Simulation summary

We ran r2SCAN on SrBi2InO6 (space group R3, no. 146) and found that its ωp is 0.91 eV, its root-mean-square Fermi velocity is 1.88 ×10⁵ m/s, its product of electrical resistivity ρ and carrier mean free path λ is 119 ×10⁻¹⁶ Ω m², its lowest Drude plasma frequency is 0.82 eV, its Drude plasma energy (maximum over directions) is 1.06 eV and its ρ0λ along the best axis is 96.4 ×10⁻¹⁶ Ω m².